Simulation summary

Rb2SiSb2 (space group #72), +1% (010) biaxial strain, out-of-plane dimension fixed; r2SCAN+D3(BJ)-ATM; elastic strain energy 1.233 meV atom⁻¹; mean in-plane stress σ_∥ (positive = tensile) 0.499 GPa
alpha′-Ag3In (space group Pm-3m), +2.4% uniaxial strain along [111]; PET-OMat-S (machine-learned potential); elastic strain energy 2.573 meV atom⁻¹; uniaxial stress (+ tensile, − compressive) 1.735 GPa
AlYGeO5 (space group #55), sheared by +3.38% between the [100] and [001] axes; GGA-PBEsol; elastic strain energy 4.028 meV atom⁻¹; shear stress τ 3.605 GPa
Na2PtC6N6 (space group P-31m), +1.5% biaxial strain in the (0001) plane, other dimensions held; PET-OMAD-S (machine-learned potential); elastic strain energy 0.977 meV atom⁻¹; mean in-plane stress σ_∥ (positive = tensile) 0.568 GPa
rhombohedral arsenic, (0001) plane strained biaxially by +2.4%; PET-OMat-S+D3(BJ) (machine-learned potential); elastic strain energy 10.02 meV atom⁻¹; mean in-plane stress σ_∥ (positive = tensile) 3.179 GPa
AlIn3NAs3 (space group #156), (0001) plane strained biaxially by +2.4%; PET-OMat-S (machine-learned potential); elastic strain energy 10.04 meV atom⁻¹; mean in-plane stress σ_∥ (positive = tensile) 2.642 GPa
lead cadmium tin telluride (Pb2CdSnTe4) (space group #160), -1% [0001] uniaxial strain; GGA-PBEsol; elastic strain energy 0.390 meV atom⁻¹; uniaxial stress (+ tensile, − compressive) -0.378 GPa
orthorhombic zinc germanium nitride (space group #33), +0.75% [100] uniaxial strain; SevenNet-l3i5+D3(BJ) (machine-learned potential); elastic strain energy 0.469 meV atom⁻¹; uniaxial stress (+ tensile, − compressive) 1.749 GPa
tantalum niobium phosphide (TaNb5P6) (space group #38), (100) plane strained biaxially by -3%; PET-MAD-S 1.6 (machine-learned potential); elastic strain energy 25.45 meV atom⁻¹; mean in-plane stress σ_∥ (positive = tensile) -8.944 GPa
FeNi2Au (space group R-3m), +1.5% biaxial strain in the (0001) plane; CHGNet 0.3.0 (machine-learned potential); elastic strain energy 4.153 meV atom⁻¹; mean in-plane stress σ_∥ (positive = tensile) 3.113 GPa
LiF2H (space group #166), (11-20) plane strained biaxially by +1.5%; rSCAN; elastic strain energy 1.453 meV atom⁻¹; mean in-plane stress σ_∥ (positive = tensile) 2.512 GPa
Al4GaAs2Sb3 (space group #119), (001) plane strained biaxially by -1.5%; PET-OMat-S+D3(BJ) (machine-learned potential); elastic strain energy 3.335 meV atom⁻¹; mean in-plane stress σ_∥ (positive = tensile) -1.353 GPa
LuHI2 (space group P63/mmc), +1.6% uniaxial strain along [11-20], other dimensions held; PET-MAD-S 1.6+D3(BJ) (machine-learned potential); elastic strain energy 1.982 meV atom⁻¹; uniaxial stress (+ tensile, − compressive) 1.506 GPa
MoCo3Si4 (space group R3), +1% biaxial strain in the (0001) plane; PET-OMat-S (machine-learned potential); elastic strain energy 2.030 meV atom⁻¹; mean in-plane stress σ_∥ (positive = tensile) 2.644 GPa
InCuBa2O3S (space group #129), sheared by +3% between the [110] and [001] axes; GGA-PBEsol (remark: doubtful: the cells may differ in a second way, such as a distortion that only some of them made, so their differences needn't come from the stated change); elastic strain energy 2.084 meV atom⁻¹
intermetallic NbPd2 (space group #71), (001) plane strained biaxially by +1.2%; PET-OMat-S (machine-learned potential); elastic strain energy 4.622 meV atom⁻¹; mean in-plane stress σ_∥ (positive = tensile) 3.798 GPa
rock-salt YN (space group Fm-3m), -1.5% biaxial strain in the (111) plane, other dimensions held; LDA; elastic strain energy 8.865 meV atom⁻¹; mean in-plane stress σ_∥ (positive = tensile) -7.004 GPa
ScCoZn (space group Imma), +1% biaxial strain in the (100) plane; SevenNet-0 (machine-learned potential); elastic strain energy 1.287 meV atom⁻¹; mean in-plane stress σ_∥ (positive = tensile) 1.377 GPa
SnZnAgNaS4 (space group #82), (100) plane strained biaxially by +1%; r²SCAN; elastic strain energy 0.630 meV atom⁻¹; mean in-plane stress σ_∥ (positive = tensile) 0.448 GPa
intermetallic FePt5 (space group #12), (100) plane strained biaxially by +2%; PET-OMat-S (machine-learned potential); elastic strain energy 7.921 meV atom⁻¹; mean in-plane stress σ_∥ (positive = tensile) 3.994 GPa
intermetallic Co2NiCu2 (space group #12), -2% [010] uniaxial strain; PET-OMat-S (machine-learned potential); elastic strain energy 3.015 meV atom⁻¹; uniaxial stress (+ tensile, − compressive) -4.489 GPa
titanium bismuth antimonide (Ti2BiSb3) (space group #42), +1% (001) biaxial strain, out-of-plane dimension fixed; PET-OMAD-S (machine-learned potential); elastic strain energy 2.773 meV atom⁻¹; mean in-plane stress σ_∥ (positive = tensile) 2.022 GPa
intermetallic Ir2Rh4Al3Ga3 (space group #47), uniaxial ε_[100] = +2.4%, ε_⊥ = 0; HSE12; elastic strain energy 8.799 meV atom⁻¹; uniaxial stress (+ tensile, − compressive) 8.143 GPa
intermetallic LaCdIn2Al4 (space group #123), +1.5% [110] uniaxial strain; SevenNet-0 (machine-learned potential); elastic strain energy -0.453 meV atom⁻¹; uniaxial stress (+ tensile, − compressive) -0.354 GPa
strontium metatantalate (space group #162), (10-10) plane strained biaxially by +2.4%; GGA-PBEsol; elastic strain energy 7.214 meV atom⁻¹; mean in-plane stress σ_∥ (positive = tensile) 3.516 GPa
intermetallic Ta3Ru4Cu (space group #47), +1% [001] uniaxial strain; MACE-MPA-0 (machine-learned potential); elastic strain energy 1.139 meV atom⁻¹; uniaxial stress (+ tensile, − compressive) 2.410 GPa
strontium palladium bromide (SrPdBr6) (space group #148), +1% [1-100] uniaxial strain; GGA-PBEsol; elastic strain energy 0.107 meV atom⁻¹; uniaxial stress (+ tensile, − compressive) 0.148 GPa
Sn2ZrS4Se2 (space group #8), +2.4% [010] uniaxial strain; rev-vdW-DF2; elastic strain energy 4.211 meV atom⁻¹; uniaxial stress (+ tensile, − compressive) 2.309 GPa
LaCN2Cl (space group #11), (001) plane strained biaxially by -2.4%; GGA-PBEsol; elastic strain energy 12.28 meV atom⁻¹; mean in-plane stress σ_∥ (positive = tensile) -5.296 GPa
barium copper telluride (BaCuTe2) (space group #129), (001) plane strained biaxially by -0.5%; PET-MAD-S 1.6 (machine-learned potential); elastic strain energy 0.389 meV atom⁻¹; mean in-plane stress σ_∥ (positive = tensile) -0.409 GPa
pyrite-type platinum dioxide, +2.4% (111) biaxial strain, out-of-plane dimension fixed; r²SCAN; elastic strain energy 21.83 meV atom⁻¹; mean in-plane stress σ_∥ (positive = tensile) 14.18 GPa
HfZr3Ti4Ge4 (space group Amm2), -3.6% biaxial strain in the (010) plane; PET-OMat-S (machine-learned potential); elastic strain energy 45.96 meV atom⁻¹; mean in-plane stress σ_∥ (positive = tensile) -12.10 GPa